Computed values

At the rev-vdW-DF2//r2SCAN+rVV10 level, the reaction Mo(MeCp)(CO)2(NO) → Mo(MeCp)(CO)(NO)* + CO (Mo(MeCp)(CO)2(NO) = dicarbonyl(methylcyclopentadienyl)(nitrosyl)molybdenum) on methylated amorphous SiO2 (a model of SiOCH), with 2.8 Si-CH3 and 1.4 OH per nm² (1.45 nm² cell) (remark: r2SCAN+rVV10 missed its lab check on barriers; from a constrained structure, not a true saddle; one patch of a glass that a learned potential made; the slab may have a lower form) shows an activation barrier relative to the adsorbed state of 1.75 eV and an energy of the transition state with respect to the separated reactants of 1.03 eV.
According to r2SCAN+rVV10, the reaction Si-H* + SiMe3Cl → Si-Cl* + SiHMe3 (ligand's swap with surface hydrogen) on Si(100)-(2×1):H, one H per surface dimer atom (in-plane supercell area 1.18 nm²) (remark: not checked against measurements; the saddle covers only part of the step) has an Ea from the adsorbed state of 1.62 eV, an ETS − E(separated reactants) of 1.32 eV, an activation energy of the reverse reaction starting from the adsorbed products of 1.37 eV and an overall reaction barrier, maximum energy rise from any state to a subsequent state, including product desorption of 1.62 eV.